Calculated properties

| compound | symmetry | system | functional | remark | isotropic HFCC of ²⁹Si [MHz] | anisotropic ²⁹Si hyperfine constant b (A∥ = a + 2b) [MHz] |
|---|---|---|---|---|---|---|
| diamond cubic silicon | Fd-3m, #227 | Sn-F pair (Sn_Si–F_i), charge 0, spin 1/2, about Cs symmetry, nucleus: Si with 4 Si at 2.33 to 2.36 Å, 5.42 Å from the atom with the most spin, mean of 2 alike | DD-PBE0 on HSE06 geometries | this charge is never the stable one; probably depends on the cell's size; the isotropic part lacks core polarization | -35.5 | -1.58 |